CuBSeS (Cc, no. 9), carriers: holes by a model fitted to full electron-phonon transport (PBEsol, on bands fitted to HSE06's, with spin-orbit coupling) → best power factor with holes, as a mean over directions, by a model fitted to full matrix elements 34 μW/(cm K²)
WB2Se2S2 (P3m1, no. 156), carriers: holes by a model fitted to full electron-phonon transport (PBEsol, on bands fitted to HSE06's, with spin-orbit coupling) → best power factor with holes, as a mean over directions, by a model fitted to full matrix elements 59 μW/(cm K²)
beryllium telluride (BeTe) (P63mc, no. 186) by a model fitted to full electron-phonon transport (PBEsol, on bands fitted to HSE06's, with spin-orbit coupling) → best power factor with holes, as a mean over directions, by a model fitted to full matrix elements 20 μW/(cm K²)